Calculated properties

formula; system; functional; remark; result
interstitial Si near the interface of Si4O5N2 on Si(001); 1.6 Å into the Si from interface 1, bonded to 1 N + 1 O + 1 Si at charge +2, bonded to 2 Si at charge -1; r2SCAN meta-GGA; "one site in one model; shallow levels aren't counted; the defect moves or rebonds away from this site"; stable charge state throughout the Si band gap 0.00 e
reaction Ru(dmpd)2* + H* → Ru(dmpd)* + Hdmpd* on Ru(0001) precovered with 5.0 H per nm²; 1.59 nm² cell, Hdmpd: 2,4-dimethyl-1,3-pentadiene, dmpd: 2,4-dimethylpentadienyl; harmonic transition-state theory on RPBE//rev-vdW-DF2; "the search may have missed a lower arrangement of the layer; only an estimate, as no saddle converged; may be too fast, as any rise to the separated fragments isn't counted"; "log10(kf/s⁻¹) at 200 °C, per site at unit coverages 3.6; log10(kf/s⁻¹) at 300 °C, per site at unit coverages 5.1; log10(kf/s⁻¹) at 400 °C, per site at unit coverages 6.2"